Computed values

[AM05] TiW4 [C2/m], (100) surface, 6.5 Å film: work function = 4.33 eV
[PBEsol] Hg2In [I4/mmm], (100) surface, 3.7 Å film: work function = 4.00 eV
[PBEsol] nickel disilicide, (111) surface slab, t ≈ 12 Å, outermost Si atoms replaced with Ti: work function = 3.37 eV
[PBE] Hf2TiMoC4 [C2/m], (010) surface, 6.3 Å film: work function = 3.66 eV